* N on O's site with added F near the interface of amorphous SiO2 on amorphous InGaZnO4, 6.5 Å into the amorphous InGaZnO4 from interface 1: r2SCAN (remark: one site in one model; one charge is only metastable; the glass itself may hold the carrier; includes a wider rearrangement of the stack; an unsure charge correction; the same calculation in HSE06 missed its lab check) thermodynamic transition level ε(+6/+4) relative to the valence band maximum of amorphous InGaZnO4 -0.73 eV, thermodynamic transition level ε(+3/+2) relative to the valence band maximum of amorphous InGaZnO4 1.75 eV
* near-interface Ga vacancy with added H in an amorphous HfO2/amorphous InGaZnO4 stack, d_int = 1.0 Å (in a-InGaZnO4, from interface #1): HISS (remark: one site in one model; a metastable level in HSE06; includes a wider rearrangement of the stack; an unsure charge correction; its depth differs with its charge; the same calculation in HSE06 missed its lab check) thermodynamic transition level ε(+2/+1) relative to the valence band maximum of amorphous InGaZnO4 1.12 eV